DFT results

WCoP (Pnma) (r2SCAN-relaxed structure, b < a < c) was studied in r2SCAN with spin–orbit coupling, where its ballistic conductance per area (across the (111) plane) equals 0.348 ×10¹⁵ S/m².
LaPt (Cmcm) was studied in HSE06 (remark: not checked against measurements), where its ballistic conductance per area (across the (111) plane) equals 0.697 ×10¹⁵ S/m² and its ballistic conductance per area (mean over all planes) equals 0.644 ×10¹⁵ S/m².